DFT results

Task: estimate the PBE0-D3(BJ) result for gaseous Ti(OSiMe3)4.
Answer: Ti-O bond distance, center to ligand 1.794 Å, IAO net atomic charge on the central titanium atom 1.55 e and Bader partial charge on the Ti centre 2.36 e

Q: What does B3LYP-D4/C-PCM give for the fifth transition state in the aqueous cleavage of the Ti-O bond of Ti(OH)3-OTi(OH)3 (a cluster model of TiO2) by H2PO4⁻ (3 further explicit waters, etchant at 1 mol/L, a path on which the metal first binds the new group; at this point: Ti-O breaks)?
A: The Ti–O_LG distance (LG: leaving group) is 2.997 Å and the magnitude of the imaginary wavenumber is 55 cm-1.

Task: estimate the B3LYP-D4/C-PCM result for the first intermediate in HF-induced Ti–O bond rupture in water for a Ti(OH)3–OTi(OH)3 cluster representing TiO2 (3 further explicit waters, etchant at 1 mol/L, a path on which the metal first binds the new group; at this point: with the bond whole and a new group other than water on the metal).
Answer: Ti–O_LG distance (LG: leaving group) 1.827 Å, Ti-F bond length (entering group) 1.836 Å and angle subtended at the central atom by the added group and the leaving group 124 degrees

Q: What does B3LYP-D4/C-PCM give for transition state 1 in the aqueous-phase Ti–O scission of the TiO2 model cluster Ti(OH)3-OTi(OH)3 by HBr (3 further explicit waters, etchant at 1 mol/L, its parts already together, a path on which the metal first binds the new group; at this point: Ti-Br forms and H transfer)?
A: The Ti–O_LG distance (LG: leaving group) is 1.927 Å, the magnitude of the imaginary wavenumber is 429 cm-1, the Ti-Br distance (forming bond) is 2.984 Å and the angle between the forming bond and the leaving-group bond is 84 degrees.

Task: estimate the ωB97X-D3(BJ) result for gaseous TiOF2 (name: difluorooxotitanium).
Answer: d(Ti–O) 1.588 Å, central atom–ligand distance d(Ti–F) 1.796 Å, angle F-Ti-F 127 degrees and bond angle ∠(F–Ti–O) 116 degrees

Task: estimate the B3LYP-D4/C-PCM result for TS2 (aqueous Ti–O cleavage by H2PO4⁻, Ti(OH)3-OTi(OH)3 cluster model of TiO2) (3 further explicit waters, etchant at 1 mol/L, a path on which the metal first binds the new group; at this point: Ti-O forms).
Answer: Ti–O_LG distance (LG: leaving group) 1.834 Å, magnitude of the imaginary wavenumber 75 cm-1, Ti-O distance (forming bond) 3.009 Å and angle between the forming bond and the leaving-group bond 90 degrees

Q: What does B3LYP-D4/C-PCM give for the intermediate in the aqueous cleavage of the Ti-O bond of TiF3-OTi(OH)3 (a cluster model of TiO2) by HF (3 further explicit waters, etchant at 1 mol/L, a path on which the metal first binds the new group; at this point: with the bond whole and a new group other than water on the metal)?
A: The Ti–O_LG distance (LG: leaving group) is 1.910 Å.

Q: What does B3LYP-D4/C-PCM give for TS3 (Ti(OH)2F-OTi(OH)3 + HCl, Ti–O cleavage path, TiO2 cluster model, aq.) (3 further explicit waters, etchant at 1 mol/L, its parts already together, a path on which the metal first binds the new group; at this point: Ti-O breaks)?
A: The Ti–O_LG distance (LG: leaving group) is 3.119 Å and the magnitude of the imaginary wavenumber is 61 cm-1.

Task: estimate the B3LYP-D4/C-PCM result for the third transition state in the aqueous cleavage of the Ti-O bond of Ti(OH)3-OSi(OH)3 (a cluster model of a silicate of Ti) by HCl (3 further explicit waters, etchant at 1 mol/L, its parts already together, a path on which the metal first binds the new group; at this point: Ti-O breaks).
Answer: Ti–O_LG distance (LG: leaving group) 2.844 Å and magnitude of the imaginary wavenumber 78 cm-1

Task: estimate the B3LYP-D4/C-PCM result for the first intermediate in the aqueous cleavage of the Ti-O bond of Ti(OH)2F-OTi(OH)3 (a cluster model of TiO2) by H3PO4 (3 further explicit waters, etchant at 1 mol/L, a path on which the metal first binds the new group; at this point: with the bond whole and a new group other than water on the metal).
Answer: Ti–O_LG distance (LG: leaving group) 1.858 Å

Q: What does B3LYP-D4/C-PCM give for the transition state in the aqueous cleavage of the Ti-O bond of Ti(OH)2F-OTi(OH)3 (a cluster model of TiO2) by water (3 further explicit waters, in pure water, hydrolysis; at this point: Ti-O breaks)?
A: The Ti–O_LG distance (LG: leaving group) is 2.830 Å and the magnitude of the imaginary wavenumber is 97 cm-1.